First-principles data

We ran r²SCAN on Zn2HfO4 (Cc) and found that its formation energy per atom is -2.51 eV/atom.
We ran r²SCAN on V₂C (P3̄m1, No. 164) and found that its total magnetic moment per atom is 0.00 μB per atom.
We ran r2SCAN+rVV10 on FeBi₂Te₅ (P3̄m1, No. 164) and found that its formation energy per atom is -0.11 eV/atom.
When FeGeTe3 (R-3) is calculated with r2SCAN+rVV10, the formation energy per atom is -0.02 eV/atom.
We ran r2SCAN+rVV10 on CoNiMgCuSe₄ (R3m, No. 160) (remark: the magnetic order is undecided) and found that its total magnetic moment per atom is 0.05 μB per atom.
We ran r²SCAN on Ni₁₁Sb (P3̄m1, No. 164) and found that its total magnetic moment per atom is 0.56 μB per atom.
When Eu3Dy2Si3 (I4/m) is calculated with r²SCAN, the cell volume per atom is 26.4 Å3/atom.
When RbLiN₂O₆ (I4̄2d, No. 122) is calculated with r²SCAN, the density ρ is 2.40 g/cm3, the ΔE vs. competing phases is 27 meV per atom and the energy of cohesion is 3.91 eV/atom.
We ran r2SCAN+rVV10 on PaCaLi₂F₈ (I4̄, No. 82) and found that its bulk modulus is 77 GPa.
When Bi₉Lu₅Ba₁₂O₄₂ (C2/m, No. 12) is calculated with r2SCANh, the theoretical bandgap energy is 0.92 eV.
We ran r²SCAN on AlSr₂SbO₅ (I4/mmm, No. 139) and found that its total magnetic moment per atom is 0.00 μB per atom.
As measured, B2O3 (amorphous) has a shear modulus of 6.9 GPa and a Young's modulus of 17 GPa. We ran r2SCAN+rVV10 on B2O3 (P3121) (no spin) and found that its shear modulus is 11.4 GPa and its tensile modulus is 26.6 GPa.
We ran r2SCAN+U on ZnCu₃Si₄O₁₂ (Pmn2₁, No. 31) and found that its density ρ is 3.97 g/cm3 and its ΔE vs. competing phases is 55 meV per atom.
We ran HSE06 on TcAs4 (Cc) and found that its theoretical bandgap energy is 1.00 eV.
When the (1̄11) Pd₆NiAg₃Se₈ surface (P1, No. 1) is calculated with r²SCAN, the surface energy per unit area is 0.65 J/m^2.
When VScCoO₄ (Imma, No. 74) is calculated with r2SCAN+U, the density ρ is 4.60 g/cm3 and the ΔE vs. competing phases is 24 meV per atom.
We ran r2SCAN+rVV10 on Zr₃O₇ (P2₁/c, No. 14) and found that its cell volume per atom is 11.2 Å3/atom.
When Ni₃Ba₃As₄ (C2/m, No. 12) (NM calculation) is calculated with r²SCAN, the density ρ is 5.99 g/cm3, the energy of cohesion is 4.00 eV/atom and the DOS at the Fermi level is 0.595 per eV per atom.
We ran r²SCAN on Al₂Mn (C2/c, No. 15) and found that its highest magnetic moment on any atom is 2.85 Bohr magnetons, its spontaneous magnetization is 0.00 T, its absolute spin polarisation at the Fermi level is 0.00 % and its energy change from FM to the most stable non-FM ordering is -106 meV per magnetic atom.
We ran r²SCAN on ZrTiCr2Ge2 (P21/m) (plane: (0 0 1), along: 1 0 0) and found that its τ_ideal is 11.4 GPa and its shear strain at peak stress is 28 %.
We ran diffusion Monte Carlo on cohesion (with LDA's fixed nodes, against r2SCAN+rVV10) on BeLi₂F₄ (Fd3̄m, No. 227) and found that its DMC correction to the cohesive energy is -0.10 eV/atom.
When GaIn₂MnTi₄ (P4/mmm, No. 123) is calculated with r²SCAN, the shear modulus is 69.4 GPa and the tensile modulus is 170 GPa.
When Lu₂LaN₃ (R3̄m, No. 166) is calculated with PET-MAD, harmonic, on a structure that the potential relaxed and DFT didn't, the wavenumber of the lowest-lying q = 0 optical phonon computed with an ML potential (negative for an unstable mode) is 56 cm-1, the MLIP highest zone-center phonon frequency without the non-analytical correction is 576 cm-1, the MLIP-predicted frequency of the softest cell-doubling mode (negative for an unstable mode) is 26 cm-1, the MLIP minimum phonon frequency ω_min (negative if imaginary, otherwise 0) is 0 cm-1, the highest phonon wavenumber calculated with a machine-learning force field is 576 cm-1 and the ⟨ωph⟩ (ML potential) is 274 cm-1.
We ran r²SCAN on V₂NbSi (P4₂/mmc, No. 131) (remark: the magnetic order is undecided) and found that its total magnetic moment per atom is 0.00 μB per atom.